GGA-PBEsol run on single Ru adatom on the Cu(100) surface whose outermost layer is one-quarter Ni (remark: not checked against measurements; the added element's arrangement is assumed) finished: adatom migration barrier for hopping in the most favourable direction = 1.301 eV, adatom–surface atom exchange barrier, Eex = 0.689 eV
r2SCAN+rVV10 run on single tungsten atom on the (0001) face of ruthenium (remark: this method missed its lab check on barriers) finished: adatom migration barrier for hopping in the most favourable direction = 0.652 eV